First-principles data

r2SCAN+D3(BJ) predicts that Cs₂GeCl₅I (I4mm) (ε_biax = +1.5% in the (110) plane) has a static k value of 6. r²SCAN predicts that FrCsAgAlCl6 (F-43m) has a static k value of 9. r²SCAN predicts that LiCdInSe₃ (Cm) has a static k value of 9. r²SCAN gives SrClBr (R-3m) (ε_biax = -1% in the (11-20) plane) a static k value of 8. r²SCAN predicts that ordered Mg₀.₂Cd₀.₈S₀.₂Se₀.₈ (Imm2) has a static k value of 9. r²SCAN predicts that Ra₂MgCaSe₄ (P2/m) (cell parameters taken from Ba₂MgCaSe₄) has a static k value of 15. LDA gives NaCl-type strontium oxide a static k value of 18. Experimentally, it has a static permittivity of 13.3 (273 K, at 2 MHz). PBEsol predicts that Na₂KPS₄ (I-42m) (cell parameters taken from Na₂TlPS₄) has a static k value of 8.